Simulation summary

Within r²SCAN, LaMgPtAl (space group Cmc21) is found to have a La 5d orbital occupancy per atom of 2.4, a centre of gravity of the occupied La 5d states with respect to the Fermi energy of -2.48 eV, a La 4f orbital occupancy per atom of 0.2, a centre of gravity of the occupied La 4f states with respect to the Fermi energy of -1.95 eV, a Pt 5d orbital occupancy per atom of 9.1 and a centre of gravity of the occupied Pt 5d states with respect to the Fermi energy of -3.83 eV. Within r²SCAN+U, PuTlK2F6 (space group P21/c) is found to have a K 3p orbital occupancy per atom of 6.0, a VBM-referenced center of mass of the occupied K 3p partial DOS of -13.81 eV, a Tl 6s orbital occupancy per atom of 1.8, a VBM-referenced center of mass of the occupied Tl 6s partial DOS of -4.83 eV, a Tl 6p orbital occupancy per atom of 0.4 and a VBM-referenced center of mass of the occupied Tl 6p partial DOS of -5.49 eV. Within r²SCAN, Hf3Ru3Ge2Si (space group P-62m) is found to have a Hf 5d orbital occupancy per atom of 3.0, a centre of gravity of the occupied Hf 5d states with respect to the Fermi energy of -3.12 eV, a Ru 4d orbital occupancy per atom of 7.4, a centre of gravity of the occupied Ru 4d states with respect to the Fermi energy of -2.87 eV, a Ge 4s orbital occupancy per atom of 1.2 and a centre of gravity of the occupied Ge 4s states with respect to the Fermi energy of -9.94 eV. Within r²SCAN, CuRu3Sc4 (space group P4/mmm) is found to have a Sc 3d orbital occupancy per atom of 1.8, a centre of gravity of the occupied Sc 3d states with respect to the Fermi energy of -1.91 eV, a Ru 4d orbital occupancy per atom of 7.6, a centre of gravity of the occupied Ru 4d states with respect to the Fermi energy of -1.79 eV, a Cu 3d orbital occupancy per atom of 9.7 and a centre of gravity of the occupied Cu 3d states with respect to the Fermi energy of -3.29 eV. Within r²SCAN, GaCaN (space group P4/nmm) is found to have a Ga 4s orbital occupancy per atom of 1.1, a centre of gravity of the occupied Ga 4s states with respect to the Fermi energy of -6.18 eV, a Ga 4p orbital occupancy per atom of 1.7, a centre of gravity of the occupied Ga 4p states with respect to the Fermi energy of -3.40 eV, a N 2p orbital occupancy per atom of 4.6 and a centre of gravity of the occupied N 2p states with respect to the Fermi energy of -2.28 eV. Within r²SCAN, ZnCo5Hf2B2 (space group P4/mbm) is found to have a Hf 5d orbital occupancy per atom of 3.2, a centre of gravity of the occupied Hf 5d states with respect to the Fermi energy of -3.33 eV, a Co 3d orbital occupancy per atom of 7.9, a centre of gravity of the occupied Co 3d states with respect to the Fermi energy of -2.35 eV, a Zn 3d orbital occupancy per atom of 9.9 and a centre of gravity of the occupied Zn 3d states with respect to the Fermi energy of -7.21 eV. Al4Ga5Ag (space group C2/m) was studied in r²SCAN, where its Al 3p orbital occupancy per atom equals 2.0 and its centre of gravity of the occupied Al 3p states with respect to the Fermi energy equals -4.45 eV. SnV4C2P (space group P-6m2) was studied in r²SCAN, where its V 3d orbital occupancy per atom equals 3.9, its centre of gravity of the occupied V 3d states with respect to the Fermi energy equals -2.78 eV, its Sn 5s orbital occupancy per atom equals 1.4, its centre of gravity of the occupied Sn 5s states with respect to the Fermi energy equals -7.99 eV, its Sn 5p orbital occupancy per atom equals 2.8 and its C 2p orbital occupancy per atom equals 3.3. Within r²SCAN, AlLaO3 (space group C2/c) is found to have a La 5d orbital occupancy per atom of 1.1, a VBM-referenced center of mass of the occupied La 5d partial DOS of -2.05 eV, a La 4f orbital occupancy per atom of 0.2, a VBM-referenced center of mass of the occupied La 4f partial DOS of -1.05 eV, an Al 3p orbital occupancy per atom of 0.7 and a VBM-referenced center of mass of the occupied Al 3p partial DOS of -2.70 eV. Cu2Na3RbAs2 (space group Pm) was studied in r²SCAN, where its Rb 4p orbital occupancy per atom equals 6.0, its VBM-referenced center of mass of the occupied Rb 4p partial DOS equals -11.80 eV, its Cu 3d orbital occupancy per atom equals 9.8, its VBM-referenced center of mass of the occupied Cu 3d partial DOS equals -2.23 eV, its As 4s orbital occupancy per atom equals 1.7 and its VBM-referenced center of mass of the occupied As 4s partial DOS equals -10.06 eV. BiCd4O10B3 (space group Cm) was studied in r²SCAN, where its Bi 6s orbital occupancy per atom equals 1.8, its VBM-referenced center of mass of the occupied Bi 6s partial DOS equals -8.28 eV, its Bi 6p orbital occupancy per atom equals 1.2, its VBM-referenced center of mass of the occupied Bi 6p partial DOS equals -4.18 eV, its Cd 4d orbital occupancy per atom equals 9.9 and its VBM-referenced center of mass of the occupied Cd 4d partial DOS equals -6.83 eV. Within r²SCAN, CuEr2Ge6 (space group Amm2) is found to have a Ge 4p orbital occupancy per atom of 2.7 and a centre of gravity of the occupied Ge 4p states with respect to the Fermi energy of -3.66 eV.